Calculated properties

compound	space group	system	functional	cubic forces at classical thermal displacements percent of harmonic	four phonon percent of heat carrying phonons scattering	tunnelling percent of conductivity
Mg3PtO2(BO3)2	C2/m	calculated at 300 K	DFT-r2SCAN	12	5	1
NiCr2Se4	C2/m	calculated at 600 K	DFT-r2SCAN	25	13	10
Ni2P5O15	P2/c	at 300 K	r2SCAN+U	15	25	28
AgInCr4S8	F-43m	calculated at 300 K	DFT-r2SCAN	16	7	3